At the r2SCAN+rVV10 level, C17H17BrO5 (space group P2_1, No. 4) shows an average C Bader charge of 0.26 e, an average H Bader charge of 0.09 e, an average O Bader charge of -1.18 e and an average Br Bader charge of -0.07 e.
At the r2SCAN+rVV10 level, K3MoO(SH)S3 (space group Pmn21) shows an average K Bader charge of 0.84 e, an average Mo Bader charge of 1.94 e, an average O Bader charge of -0.99 e, an average H Bader charge of -0.08 e and an average S Bader charge of -0.85 e.